Calculated properties

crystal, case, functional, remark, total barrier to moving the same area of domain wall with no defect present [eV]
Mg in place of Al paired with a vacancy of N at the 180° domain wall on (11-20) in wurtzite AlN, "the armchair inversion boundary, charge +2, defect at (0.333, 0.667, 0) and (-0.333, 0.333, 0) of the non-polar parent's cell, one defect per 107 Å² of wall, wall moving held flat", PBEsol on r²SCAN+rVV10 geometries, not checked against measurements, 1.873
Sc in place of Zn at the 180° domain wall on (21-30) in wurtzite ZnO, "an IDB* with a kink every 2½ cells, whose step moves those kinks, charge +1, one defect per 89 Å² of wall", r²SCAN on r²SCAN+rVV10 geometries, not checked against measurements, 0.486
F-for-N substitution at the (21-30) 180° domain wall of wurtzite-structure GaN, "an IDB* with a kink every 2½ cells, whose step moves those kinks, charge +2, one defect per 87 Å² of wall", r²SCAN on r²SCAN+rVV10 geometries, not checked against measurements, 1.135
Si_Hf–V_O pair at the 180° domain wall lying in the (010) plane of the polar o-phase (Pca2₁) of HfO2, "with the tetragonal pattern kept and the polar layers in register, charge 0, defect at (0, 0, 0) and (0.25, -0.25, 0.25) of the non-polar parent's cell, 3-fold O site, one defect per 53 Å² of wall, wall moving with oxygen staying in its cation tetrahedron", r²SCAN+rVV10, not checked against measurements, 0.264
Ge-for-Ga substitution at the (21-30) 180° domain wall of wurtzite-structure GaN, "an IDB* with a kink every 2½ cells, whose step moves those kinks, charge +1, one defect per 87 Å² of wall", LDA on r²SCAN+rVV10 geometries, not checked against measurements, 1.146
Ti-for-Ga substitution at the (21-30) 180° domain wall of wurtzite-structure GaN, "an IDB* with a kink every 2½ cells, whose step moves those kinks, charge +1, one defect per 87 Å² of wall", HSE06 on r²SCAN+rVV10 geometries, not checked against measurements, 1.137